Within HSE06 ΔSCF on r2SCAN+rVV10 geometries, an N atom (in C4H13HfN2O; bonded to 2 C and Hf, and to Zr of the surface) of the adsorbed product of the step O-Hf(NMe2)3* + H2O → O-Hf(NMe2)2(OH)* + HNMe2 (earlier: Hf(NMe2)4 binds at O-H and loses NMe2 as HNMe2) on ZrO2(-111) (monoclinic, hydroxylated, bridging OH at 4.5 nm⁻²) (θ = 0.75 nm⁻²) (remark: not checked against measurements; the product may have lower forms) is found to have a N 1s XPS chemical shift vs. N bonded to 2 C and one Hf in gaseous tetrakis(dimethylamido)hafnium of -0.25 eV. Substitutional Sc on the Ga site adjacent to substitutional Sc on the Ga site in hexagonal GaN (charge 0, atom: N with 2 Ga at 1.93 Å and 2 Sc at 2.05 to 2.06 Å, 2.0 Å from the defect) was studied in HSE06 ΔSCF on r2SCAN geometries (remark: such values missed their lab check), where its change in nitrogen 1s binding energy from its perfect-crystal value equals -0.69 eV. An N atom (bonded to 2 C and Zr; one of 2 alike) of intact adsorbed Zr(NEtMe)4 on bare NiSi(010), in the setting Pnma, whose b is the shortest axis (coverage 0.44 per nm²) was studied in PBEsol ΔSCF on r2SCAN+rVV10 geometries (remark: not checked against measurements; the thin slab distorts; the surface is metastable, as it has a lower form; partly dissociated, with a bond stretched by over 18%), where its core-level N 1s binding-energy shift (relative to N bonded to 2 C and Zr in gaseous Zr(NEtMe)4, after adding the adsorbate-free surface's work function) equals 0.04 eV. Within HSE06 ΔSCF, an N atom (bonded to 2 Si at 1.60 to 1.64 Å with an angle of 131°; 1.8 Å from the defect's centre; 3.7 Å into the amorphous Si3N4 from the interface at the N face (000-1) of Al0.25Ga0.75N) at an N vacancy (charge -1; 2.3 Å into the amorphous Si3N4 from the interface at the N face (000-1) of Al0.25Ga0.75N) in a stack of Si3N4 on polar-face Al0.25Ga0.75N (remark: atoms' shifts narrowly missed their lab check; one small model of the interface; includes a wider rearrangement of the stack; a bond of the stack has broken; a lower structure may be missing; includes this model's interface dipole) is found to have a N 1s CLS vs. the mean BE in the defect-free Al0.25Ga0.75N interior of -1.79 eV. An N atom (in C6H18N3Sn; bonded to 2 C and Sn; one of 3 alike) of the adsorbed product of the step O-H* + Sn(NMe2)4 → O-Sn(NMe2)3* + HNMe2 on (OH + H)/Ge(100)-(2×1) (one pair per dimer, all OH on one side of the row) (θ = 0.78 nm⁻²) was studied in PBEsol ΔSCF on r2SCAN+rVV10 geometries (remark: not checked against measurements; the product may have lower forms), where its N 1s core-level shift relative to N bonded to 2 C and Sn in gas-phase Sn(NMe2)4 equals -0.35 eV. Within PBEsol ΔSCF on r2SCAN+rVV10 geometries, an N atom (in C6H18N3Ti; bonded to 2 H and Ti) of the adsorbed product of the step N-Ti(NEtMe)3* + NH3 → N-Ti(NH2)(NEtMe)2* + HNEtMe (earlier: Ti(NEtMe)4 binds at N-H and loses NEtMe as HNEtMe) on TiN(111), with a full layer of NH in the places of the next N (coverage 1.08 per nm²) (remark: not checked against measurements; an idealized termination; the product may have lower forms; the hole is probably overscreened in this small cell) is found to have a work-function-corrected N 1s binding energy shift vs. N with 3 bonded H neighbours in NH3 vapour (Φ of the adsorbate-free surface added) of -5.30 eV. Within r2SCAN ΔSCF on HSE06 geometries, an N atom (bonded to 1 H at 1.02 Å and 2 Si at 1.67 to 1.72 Å; 5.7 Å from the defect's centre; 1.5 Å into the amorphous Si3N4 from the interface) at an N vacancy (charge -1; 1.2 Å into the amorphous Si3N4 from the interface) in a stack of Si3N4/Si(111) (remark: atoms' shifts narrowly missed their lab check; one small model of the interface) is found to have a N 1s XPS peak shift toward higher binding energy from the average position inside the amorphous Si3N4 before the defect is introduced of -0.13 eV. Within PBEsol ΔSCF on r2SCAN+rVV10 geometries, an N atom (bonded to H, and to 3 Mo of the surface) of intact adsorbed NH on bare Mo(110) surface (θ = 0.89 nm⁻²) (remark: not checked against measurements) is found to have a work-function-corrected N 1s binding energy shift vs. N with 3 bonded H neighbours in NH3 vapour (Φ of the adsorbate-free surface added) of -3.30 eV. Sc on Al's site next to Sc on Al's site in wurtzite AlN [P63mc] (charge 0, atom: N with 4 Al at 1.91 to 1.94 Å and 1 Sc at 2.88 Å, 2.9 Å from the defect) was studied in r2SCAN ΔSCF (remark: such values missed their lab check), where its change in nitrogen 1s binding energy from its perfect-crystal value equals 0.29 eV, its initial-state contribution to the N 1s core-level shift relative to the perfect crystal equals 0.42 eV and its ΔE_B(N 1s) due to final-state effects (vs. the pristine host) equals -0.13 eV. An N atom (bonded to 3 H, and to Si of the surface; donating 2 H bonds to Cl) of intact adsorbed NH3 on Cl/Si0.5Ge0.5(100)-(2×1) with two Cl per dimer, one on each atom (θ = 0.82 nm⁻²) was studied in r2SCAN ΔSCF on r2SCAN+rVV10 geometries (remark: not checked against measurements; one random arrangement of the alloy), where its XPS chemical shift of N 1s vs. N bonded to 3 H in NH3(g) equals 0.12 eV, its N 1s BE shift, initial-state part (reference: N bonded to 3 H in gas-phase NH3) equals 3.33 eV and its final-state relaxation contribution to the N 1s chemical shift from nitrogen bonded to 3 hydrogen atoms in the free NH3 molecule equals -3.21 eV. Within r2SCAN ΔSCF on r2SCAN+rVV10 geometries, an N atom (in C9H24N3Zr; bonded to 2 C and Zr; accepting an H bond from O; one of 3 alike) of the adsorbed product of the step O-H* + Zr(NEtMe)4 → O-Zr(NEtMe)3* + HNEtMe on surface-hydroxylated (0001) α-Al2O3 (areal density of bridging OH = 15.3 nm⁻²) (θ = 0.73 nm⁻²) (remark: not checked against measurements; the product may have lower forms) is found to have a ΔBE(N 1s) vs. N bonded to 2 C and Zr in Zr(NEtMe)4(g) of -1.40 eV, an initial-state part of the N 1s shift (relative to N bonded to 2 C and Zr in gaseous Zr(NEtMe)4) of -0.77 eV and a final-state (screening) part of the N 1s shift (relative to N bonded to 2 C and Zr in gaseous Zr(NEtMe)4) of -0.63 eV. An N atom (in C9H17HfN2O3; bonded to 2 C and Hf, and to Hf of the surface; one of 2 alike) of the adsorbed product of the step O-Hf(C5H5)(NMe2)2* + O3 → O-Hf(NMe2)2(C5H5O3)* (earlier: HfCp(NMe2)3 binds at O-H and loses NMe2 as HNMe2) on HfO2(-111) (monoclinic, hydroxylated, 2.3 terminal OH nm⁻² + 2.3 bridging OH nm⁻²) (θ = 0.76 nm⁻²) was studied in r2SCAN ΔSCF on r2SCAN+rVV10 geometries (remark: not checked against measurements; the product may have lower forms), where its core-level shift of N 1s, referenced to N bonded to 2 C and Hf in isolated HfCp(NMe2)3, mean of 3 such atoms equals 0.18 eV, its initial-state component of the N 1s core-level shift (CLS) with respect to N bonded to 2 C and Hf in the free HfCp(NMe2)3 molecule, averaged over the 3 such atoms equals 1.21 eV and its final-state component of the N 1s XPS shift relative to N with 2 C and Hf neighbors in gaseous cyclopentadienyltris(dimethylamido)hafnium, a mean over 3 such atoms equals -1.03 eV. Within r2SCAN ΔSCF on r2SCAN+rVV10 geometries, an N atom (bonded to H, C and Si; one of 2 alike) of intact adsorbed SiH2(NHtBu)2 on bare Ru(0001) surface (θ = 0.63 nm⁻²) (remark: not checked against measurements; at best metastable, as a reacted form is lower) is found to have a core-level N 1s binding-energy shift (relative to N bonded to H, C and Si in gaseous SiH2(NHtBu)2, after adding the adsorbate-free surface's work function) of -0.63 eV, an initial-state part of the N 1s shift (relative to N bonded to H, C and Si in gaseous SiH2(NHtBu)2, after adding the adsorbate-free surface's work function) of 1.04 eV and a final-state (screening) part of the N 1s shift (relative to N bonded to H, C and Si in gaseous SiH2(NHtBu)2, after adding the adsorbate-free surface's work function) of -1.67 eV. Substitutional N on the O site adjacent to substitutional F on the O site in ZrSiO4 [I41/amd, No. 141] (charge 0, atom: N with 1 Si at 1.62 Å and 2 Zr at 2.08 to 2.14 Å, part of the defect) was studied in PBEsol ΔSCF on r2SCAN geometries (remark: such values missed their lab check), where its ΔE_B(N 1s) relative to N_O (q = -1) equals 0.64 eV. An N atom (in C6H18N3Ti; bonded to 2 C and Ti) of the adsorbed product of the step O-H* + Ti(NMe2)4 → O-Ti(NMe2)3* + HNMe2 on In2O3(111) (bixbyite, hydroxylated, bridging OH: 3.4 nm⁻²) (θ = 0.56 nm⁻²) was studied in PBEsol ΔSCF on r2SCAN+rVV10 geometries (remark: not checked against measurements; the product may have lower forms), where its N 1s core-electron binding energy shift ΔCEBE relative to N with 2 C and Ti as bonded neighbours in Ti(NMe2)4 vapour equals -0.28 eV. Within RPBE ΔSCF on r2SCAN+rVV10 geometries, an N atom (in NH; bonded to H, and to 4 Ta of the surface) of the adsorbed product of the step NH2* → NH* + H* (earlier: NH2 is adsorbed alone) on bare Ta(110) (coverage 0.81 per nm²) (remark: not checked against measurements; the product may have lower forms) is found to have a work-function-corrected N 1s binding energy shift vs. N with 3 bonded H neighbours in NH3 vapour (Φ of the adsorbate-free surface added) of -3.48 eV. An N atom (in H3N2Ni; bonded to H, N and Ni; accepting an H bond from O) of the adsorbed product of the step O-Ni(acac)* + N2H4 → O-Ni(NHNH2)* + Hacac (earlier: Ni(acac)2 binds at O-H and loses acac as Hacac) on SiO2(101) (α-cristobalite, single SiOH: 4.9 nm⁻²) (θ = 0.61 nm⁻²) was studied in PBEsol ΔSCF on r2SCAN+rVV10 geometries (remark: not checked against measurements; the product may have lower forms), where its N 1s BE shift (reference: N attached to N and 2 H in N2H4 vapor) equals 0.03 eV. An N atom (in C6H18N3Zr; bonded to 2 H and Zr; accepting an H bond from N) of the adsorbed product of the step N-Zr(NEtMe)3* + NH3 → N-Zr(NH2)(NEtMe)2* + HNEtMe (earlier: Zr(NEtMe)4 binds at N-H and loses NEtMe as HNEtMe) on β-Si3N4(0001) with 6.0 NH2 and 6.0 NH per nm² (coverage 0.67 per nm²) was studied in HSE06 ΔSCF on r2SCAN+rVV10 geometries (remark: not checked against measurements; the product may have lower forms), where its XPS chemical shift of N 1s vs. N bonded to 3 H in NH3(g) equals -4.40 eV. Within r2SCAN ΔSCF on r2SCAN+rVV10 geometries, an N atom (in H3N2; bonded to 2 H and N, and to Zn of the surface; donating an H bond to O) of the adsorbed product of the step OH* + N2H4 → NHNH2* + H2O on hydroxylated (0001) surface of wurtzite ZnO with 5.6 bridging OH groups per nm² (θ = 0.92 nm⁻²) (remark: not checked against measurements; the slab has an unscreened polarization field; the product may have lower forms) is found to have a N 1s BE shift (reference: N attached to N and 2 H in N2H4 vapor) of -2.56 eV, an initial-state N 1s binding energy shift with respect to N bound to 2 H and another N in gaseous N2H4 of -0.18 eV and a final-state contribution to the N 1s core-level shift relative to N bonded to 2 H and N in gas-phase N2H4 of -2.38 eV. Within CCSD(T) with a fixed core hole on r2SCAN+rVV10 geometries, an N atom (bonded to C) of gaseous acetonitrile (MeCN) (free molecule) is found to have a XPS chemical shift of N 1s vs. N bonded to 3 H in NH3(g) of 0.07 eV. Within PBEsol ΔSCF on r2SCAN geometries, the H interstitial adjacent to substitutional Be on the B site in h-BN (at the measured lattice, charge 0, atom: N with 2 B at 1.40 to 1.41 Å and 1 Be at 1.54 Å, 1.5 Å from the defect) (remark: such values missed their lab check) is found to have a change in nitrogen 1s binding energy from its perfect-crystal value of -1.34 eV. Within RPBE ΔSCF on r2SCAN+rVV10 geometries, an N atom (bonded to 2 C and Zr; N-C 1.45 Å, N-Zr 2.08 Å) of intact adsorbed Zr(NMe2)4 on bare Cu(111) surface (θ = 0.67 nm⁻²) (remark: not checked against measurements; the hole is probably overscreened in this small cell; a charge-transfer final state, so the main line may lie higher) is found to have a N 1s BE shift (adsorbate-free surface WF added, ref. N bonded to 2 C and Zr in TDMAZ gas) of -0.19 eV. An N atom (in C4H13N2OTi; bonded to 2 C and Ti, and to Ta of the surface) of the adsorbed product of the step O-Ti(NMe2)3* + H2O → O-Ti(NMe2)2(OH)* + HNMe2 (earlier: Ti(NMe2)4 binds at O-H and loses NMe2 as HNMe2) on amorphous Ta2O5 bearing 4.7 OH groups per square nanometer (θ = 0.79 nm⁻²) was studied in PBEsol ΔSCF on r2SCAN+rVV10 geometries (remark: not checked against measurements; one small patch, and a learned potential made the glass; the surface is metastable, as it has a lower form; the product may have lower forms), where its N 1s core-electron binding energy shift ΔCEBE relative to N with 2 C and Ti as bonded neighbours in Ti(NMe2)4 vapour equals -0.28 eV. Within PBEsol ΔSCF on HSE06 geometries, an N atom (bonded to 4 Si at 1.78 to 1.96 Å; 2.1 Å from the defect's centre; 4.1 Å into the amorphous Si3N4 from the interface at the N face (000-1) of GaN) at an N vacancy (charge +3; 4.0 Å into the amorphous Si3N4 from the interface at the N face (000-1) of GaN) in a stack of Si3N4 on polar-face GaN (remark: atoms' shifts narrowly missed their lab check; one small model of the interface; includes this model's interface dipole) is found to have a N 1s CLS vs. the mean BE in the defect-free GaN interior of 2.32 eV, a ΔE_init(N 1s) relative to the mean binding energy inside defect-free GaN of 1.67 eV and a core-hole screening term in the nitrogen 1s photoemission shift from the mean line inside the GaN before the defect is introduced of 0.65 eV. Within PBEsol ΔSCF on r2SCAN+rVV10 geometries, an N atom (bonded to 2 C and Al; accepting an H bond from O) of intact adsorbed Al(NMe2)3 on (OH + H)/Si(100)-(2×1) (one pair per dimer, all OH on one side of the row) (θ = 0.85 nm⁻²) (remark: not checked against measurements; the surface is metastable, as it has a lower form; at best metastable, as a reacted form is lower) is found to have a N 1s CLS (reference: N bonded to 2 C and Al in gas-phase Al(N(CH3)2)3) of -1.05 eV. Within PBEsol ΔSCF on HSE06 geometries, an N atom (bonded to 1 B at 1.51 Å and 2 Si at 1.74 to 1.77 Å; bonded to the added B; 2.8 Å into the amorphous Si4O5N2 from the interface) at a Si dangling bond (backed by two N and one O) with B in place of the Si (charge 0; 4.0 Å into the amorphous Si4O5N2 from the interface) in a stack of Si4O5N2 on Si(001) (remark: atoms' shifts narrowly missed their lab check; one small model of the interface) is found to have a N 1s BE shift vs. the same atom without the defect of 0.23 eV, a N 1s initial-state shift referenced to the same atom without the defect of 0.14 eV and a core-hole screening contribution to the N 1s shift with respect to the same atom in the absence of the defect of 0.09 eV. Within r2SCAN ΔSCF on r2SCAN+rVV10 geometries, an N atom (bonded to 2 H and C, and to Ti of the surface) of intact adsorbed aniline on bare (101) surface of anatase TiO2 (θ = 0.86 nm⁻²) (remark: not checked against measurements) is found to have a N 1s binding energy minus that of N bonded to 2 H and C in gas-phase aniline of 0.40 eV, an initial-state part of the N 1s shift (relative to N bonded to 2 H and C in gaseous aniline) of 1.86 eV and a final-state (screening) part of the N 1s shift (relative to N bonded to 2 H and C in gaseous aniline) of -1.46 eV. An N atom (in C9H24N3Zr; bonded to 2 C and Zr; accepting an H bond from O; one of 3 alike) of the adsorbed product of the step O-H* + Zr(NEtMe)4 → O-Zr(NEtMe)3* + HNEtMe on hydroxylated hexagonal La2O3(0001), with 10.0 OH per nm² (coverage 0.83 per nm²) was studied in HSE06 ΔSCF on r2SCAN+rVV10 geometries (remark: not checked against measurements; one of several forms of this termination; the surface is metastable, as it has a lower form; the product may have lower forms; a little less sure, as it converged slowly), where its ΔBE(N 1s) vs. N bonded to 2 C and Zr in Zr(NEtMe)4(g) equals -1.48 eV. Within r2SCAN ΔSCF on r2SCAN+rVV10 geometries, an N atom (bonded to 2 C and Zr, and to Al of the surface; one of 2 alike) of intact adsorbed ZrCp(NMe2)3 on bare Al(111) (coverage 0.91 per nm²) (remark: not checked against measurements; partly dissociated, with a bond stretched by over 18%) is found to have a core-level N 1s binding-energy shift (relative to N bonded to 2 C and Zr in gaseous ZrCp(NMe2)3, a mean over 3 such atoms, after adding the adsorbate-free surface's work function) of -0.12 eV, an initial-state part of the N 1s shift (relative to N bonded to 2 C and Zr in gaseous ZrCp(NMe2)3, a mean over 3 such atoms, after adding the adsorbate-free surface's work function) of 1.79 eV and a final-state (screening) part of the N 1s shift (relative to N bonded to 2 C and Zr in gaseous ZrCp(NMe2)3, a mean over 3 such atoms, after adding the adsorbate-free surface's work function) of -1.91 eV. Substitutional N on the S site adjacent to substitutional Cl on the S site in 2H-MoS2 (2H polytype, at the measured lattice, charge 0, atom: N with 3 Mo at 1.99 to 2.00 Å, part of the defect) was studied in PBEsol ΔSCF on r2SCAN geometries (remark: such values missed their lab check), where its ΔE_B(N 1s) relative to N_S (q = -1) equals 0.60 eV. An N atom (bonded to 6 Ti at 2.07 to 2.15 Å; 3.0 Å from the defect's centre; 2.2 Å into the electrode from the electrode's other outer plane) at O on N's site (4.3 Å into the electrode from the electrode's outer plane) in a stack of metal-insulator-metal stack (amorphous ZrO2, TiN(001) electrodes, O excess of 5.2 atoms/nm²) was studied in LAK ΔSCF on r2SCAN geometries (remark: atoms' shifts narrowly missed their lab check; one small model of the interface), where its N 1s BE shift vs. the same atom without the defect equals 0.14 eV. Within r2SCAN ΔSCF on r2SCAN+rVV10 geometries, an N atom (bonded to 2 H and C, and to Ru of the surface) of intact adsorbed EtNH2 on clean (110)-oriented RuAl surface (θ = 1.00 nm⁻²) (remark: not checked against measurements) is found to have a core-level N 1s binding-energy shift (relative to N bonded to 2 H and C in gaseous EtNH2, after adding the adsorbate-free surface's work function) of -0.12 eV, an initial-state part of the N 1s shift (relative to N bonded to 2 H and C in gaseous EtNH2, after adding the adsorbate-free surface's work function) of 2.81 eV and a final-state (screening) part of the N 1s shift (relative to N bonded to 2 H and C in gaseous EtNH2, after adding the adsorbate-free surface's work function) of -2.93 eV.